1. activated complex in the gas-phase protolytic reaction between ZrF4 and HBr that yields ZrBrF3 and HF, singlet pathway: ωB97X-D3(BJ) length of the breaking Zr–F bond 2.09 Å, bond order (Mayer) of the Zr–F bond undergoing cleavage 0.52, length of the breaking H–Br bond 1.61 Å, bond order (Mayer) of the H–Br bond undergoing cleavage 0.59, d(Zr–Br) of the forming bond 2.81 Å, Mayer bond order between the bond-forming Zr and Br atoms 0.47